compound	system	functional	remark	shift of the vacuum level by the adsorbate (relative to the adsorbate-free surface) [eV]
bare monoclinic HfO2(-111)	adsorbed product of the step TiCl3* → TiCl2* + Cl* (earlier: TiCl4 dissociates at its bond to Cl), coverage 0.76 per nm²	r²SCAN on r²SCAN+rVV10 geometries	the product may have lower forms	0.64
amorphous SiO2 with 4.1 OH per nm²	adsorbed product of the step O-H* + O-ZnMe* → (O)2Zn* + CH4 (earlier: ZnMe2 binds at O-H and loses Me as CH4), coverage 0.69 per nm²	r²SCAN on r²SCAN+rVV10 geometries	one small patch, and a learned potential made the glass; the surface is metastable, as it has a lower form; the product may have lower forms	0.01
H-terminated Ge(100)-(2×1) (one H per dimer atom)	adsorbed product of the step Ge-H* + SiH3(NiPr2) → Ge-NiPr2* + SiH4, surface concentration Γ = 0.78 nm⁻²	r²SCAN on r²SCAN+rVV10 geometries	the product may have lower forms	-0.32